compound; system; functional; remark; isotope shift of the harmonic wavenumber (¹⁰B in place of ¹¹B at the defect's B) [cm-1]
GaN (gallium nitride); F interstitial neighboring B on the Ga site, charge -1, C3v symmetry, local vibrational mode: the 5th highest of 7, 2-fold degenerate; r2SCAN; may lie within the host's longitudinal optical band; 16.0